O vacancy with added N near the amorphous Al2O3/amorphous InGaZn4O7 interface (at a depth of 6.4 Å in amorphous InGaZn4O7 from interface 1) was studied in TASK (remark: one site in one model; a metastable level in HSE06; the glass itself may hold the carrier; the same calculation in HSE06 missed its lab check), where its transition level above valence band of amorphous InGaZn4O7 (0/-1) equals 0.18 eV.
Within DFT-r2SCAN, O vacancy with 2 added H atoms near the amorphous HfO2/amorphous InGaZn4O7 interface (at a depth of 0.2 Å in amorphous HfO2 from interface 1) (remark: one site in one model; one charge is only metastable; the passivant doesn't stay bonded at the defect; the defect moves or rebonds away from this site; a nearby site is lower; a lower state of another sort isn't counted; includes a wider rearrangement of the stack; the same calculation in HSE06 missed its lab check) is found to have a transition level above valence band of amorphous InGaZn4O7 (+4/+2) of 2.34 eV.